{"compound": "non-crystalline InGaZnO4", "system": "O atom (of a hydroxyl; neighbours Zn at 1.96 Å (which has 4 O), Zn at 2.14 Å (5 O), Ga at 2.30 Å (6 O); H at 0.983 Å; 0.98 Å from the defect) at interstitial H (charge +1; as a hydroxyl; nearest metals Ga at 2.5 Å, Zn at 2.5 Å, Zn at 2.7 Å, Ga at 2.8 Å and Ga at 3.0 Å), spectrum broadened by 1 eV, photon energies calibrated using the experimental ZnO peak", "method": "r2SCAN with half a core hole", "remark": "such values missed their lab check; a learned potential made the glass; includes a lasting rearrangement of the glass", "photon energy at which the O K-edge absorption cross section first reaches 0.25 Mb [eV]": 533.73, "intensity-weighted mean energy of the O K-edge absorption (528–548 eV) [eV]": 540.20, "oxygen K-edge absorption peak energy (1st of 3 peaks) [eV]": 536.2, "photon energy of O K-edge absorption peak 2 of 3 [eV]": 540.2, "O K-edge XAS peak energy E_peak (3rd of 3) [eV]": 544.8}